DFT results

We ran HSEsol on MgTa2O6 in P42/mnm and found that its formation energy from the elements is -3.04 eV/atom.
We ran HSE06 hybrid DFT on SnGeO4 in P21/c and found that its formation energy from the elements is -1.65 eV/atom.
We ran r2SCAN+rVV10 on SnGe3 in P-4m2, No. 115 and found that its formation energy from the elements is 0.05 eV/atom.
We ran r2SCAN meta-GGA on NbTi3Li2N6 in C2/m, No. 12 and found that its formation energy from the elements is -1.54 eV/atom.
We ran r2SCANh on CdLi2GeO4 in Pmn2_1, No. 31 and found that its formation energy from the elements is -1.95 eV/atom.
We ran r2SCAN+rVV10 on IrAgK2Cl6 in P-3m1, No. 164 and found that its formation energy from the elements is -1.35 eV/atom.
We ran r2SCAN meta-GGA on Co2Sc3Ge3 in Cmcm, No. 63 and found that its formation energy from the elements is -0.73 eV/atom.
We ran r2SCANh on CdZn2S3 in Fdd2 and found that its formation energy from the elements is -0.95 eV/atom.